formula	symmetry	theory	remark	formation energy [eV per atom]
Cr2ZrS4	C2/m, monoclinic	BEEF-vdW	doubtful: it includes the strain energy of another functional's geometry	-0.99
BaPdInGa	R3m, rhombohedral	HSE06	doubtful: it includes the strain energy of another functional's geometry	-0.64
NaMg2InSe4	Ama2, orthorhombic	mBEEF	-	-1.15
Cs4RhO4	C2/m, monoclinic	PBEsol	-	-1.17
TaPd5Zn4	P4/mmm, tetragonal	PBEsol	-	-0.53
Mo2Cr3C2	C2/m	HSE06	-	0.38
Sc4Te3Se3	C2	OFR2	doubtful: it includes the strain energy of another functional's geometry	-1.52
Y6AlSb2	P-62m, hexagonal	r2SCAN	-	-0.75
Ba2PtCuZn6	R-3m, rhombohedral	PBEsol	-	-0.28
Nb10PtAu	P-1	HSE06	-	-0.18
ZnHfO3	R3c, rhombohedral	LDA	doubtful: it includes the strain energy of another functional's geometry	-3.14
Cr2Co2Ni3Pt	Fmmm, orthorhombic	HSE06	doubtful: the cell isn't fully relaxed	-0.07